When Sc6Se5 [C2/m] is calculated with PET-MAD-S 1.6 (machine-learned potential), the bulk modulus is 82 GPa.